First-principles data

isolated system of one neutral copper atom and one neutral tungsten atom, lowest electronic state found, relative to the separated-atom limit / scalar-relativistic CCSD(T) (remark: not checked against measurements; lacks spin-orbit coupling, which matters here; less sure, as one determinant describes the pair poorly) / two-body interaction energy at 1 Å separation: 145.6 eV / two-body interaction energy at 1.8 Å separation: 1.810 eV
cubic yttrium(III) oxide, missing yttrium atom (VY), charge -2, spin 1/2, on the Y site with 6 O at a mean 2.28 Å, about C1 symmetry, nucleus: O with 3 Y at 2.15 to 2.20 Å, 3.2 Å from the atom with the most spin / HSE06 (remark: this charge is never the stable one) / principal component of A(¹⁷O) with the smallest absolute value: 0.63 MHz / ¹⁷O A-tensor eigenvalue of intermediate magnitude: 0.85 MHz / largest-magnitude principal value of the ¹⁷O hyperfine tensor: -10.8 MHz / A_iso^core(¹⁷O): 3.23 MHz
reaction RhO(EtCp)* → RhO* + (EtCp)* on Rh(211) / optB88-vdW//rev-vdW-DF2 (remark: this method puts whole depositions too far uphill; a bond is so stretched that an adsorbate may be little more than its pieces) / ΔE_rxn (species adsorbed separately): -0.08 eV
non-crystalline InGaZnO4, Ga atom (bonded to 4 O; 3.01 Å from the defect) at an O vacancy (charge +2; the missing O was bonded to 2 Ga and 1 Zn; nearest metals Ga at 2.3 Å, Zn at 2.6 Å, Ga at 3.0 Å, Ga at 3.4 Å and Zn at 3.4 Å) / HSE06 on r2SCAN geometries (remark: such values missed their lab check; a learned potential made the glass; the sign means little, as η is near 1) / ⁷¹Ga quadrupolar coupling constant C_Q: 16.5 MHz
the aqueous oxidation of the Ga-P bond of GaCl2(H2O)-PH2 (a cluster model of GaP) by H2O2, 3 further explicit waters, etchant at 1 mol/L, multistep oxidation / PBE0-D3(BJ)/SMD//B3LYP-D4 (remark: this method missed its lab check; B3LYP-D4 and ωB97M-V disagree, so the saddle may be misplaced; the metal has fewer neighbors than in many solids, so may react far more easily than its film; the metal may hold too few waters; ωB97M-V's barriers on metals are below measured ones) / activation free energy at 25 °C (largest rise from the reactants or any earlier minimum): 80.1 kJ mol⁻¹ / log10 of the reaction rate per bond in 1/s from the Eyring equation at 25 °C with 1 M etchant: -1.2
gas-phase dissociation 1,3,5-C6H3F3⁻ → C6H3F2 (SMILES Fc1c[c]cc(F)c1) + F⁻, parent molecule: 1,3,5-trifluorobenzene / ωB97M-V//ωB97X-D3(BJ) (remark: not checked against measurements; the ion is at best metastable) / fragmentation energy at 0 K: 1.57 eV
amorphous indium gallium zinc oxide with an atomic ratio of In:Ga:Zn = 10:1:1, O atom (bonded to 4 In; to 3 In without the defect; 3.52 Å from the defect) at an O vacancy (charge 0; the missing O was bonded to 3 In; nearest metals In at 1.7 Å, In at 2.1 Å, In at 2.1 Å, In at 3.1 Å and In at 3.6 Å) / HSE06 on r2SCAN geometries (remark: such values missed their lab check; a learned potential made the glass) / C_Q(¹⁷O): 3.38 MHz
dissociative (e,2e) ionization of gas-phase ZrCl(NH2)3 to NH2⁺ and neutral ZrCl(NH2)2 / r2SCAN-D4//ωB97X-D3(BJ) (remark: not checked against measurements) / thermodynamic threshold energy at 0 K: 15.14 eV
α-aluminium oxide, gallium atom occupying an aluminum lattice site (GaAl), lowest-energy structure taken separately for each charge / DD-r2SCAN (remark: not checked against measurements) / lowest eigenvalue of the elastic dipole tensor in charge state 0 (positive for lattice expansion): 4.1 eV / intermediate principal elastic dipole component, charge 0 (sign convention: positive = expansive): 5.1 eV / maximum eigenvalue of the elastic dipole tensor P_ij for q = 0 (positive = expansive): 5.1 eV
hydroxylated monoclinic HfO2(-111), with 2.3 terminal OH and 2.3 bridging OH per nm², Hf atom (bonded to 3 N and 5 C) of intact adsorbed HfCp(NMe2)3, coverage 0.76 per nm² / r2SCAN on r2SCAN+rVV10 geometries / Bader charge on Hf in the ground state: 2.29 e / Bader charge on Hf in the core-hole state, including the charge of the hole: 2.23 e / gain in QTAIM electron population of the adsorbate due to the core hole (exaggerates the charge transfer): 0.11
c-indium sesquioxide, yttrium atom occupying an indium lattice site (YIn), charge +1, spin 1/2, on the In site with 6 O at a mean 2.19 Å, about C2 symmetry, nucleus: In with 5 O at 2.10 to 2.20 Å, 2.53 Å from the atom with the most spin, mean of 2 alike / DD-PBE0 on HSE06 geometries / quadrupolar coupling constant C_Q of ¹¹⁵In: -124 MHz / Voronoi spin population of the atom: -0.003 electrons
formation of the CuF⁺/F⁻ ion pair in electron collisions with free CuF2 molecules / r2SCAN-D4//ωB97X-D3(BJ) (remark: not checked against measurements) / thermodynamic threshold energy at 0 K: 11.02 eV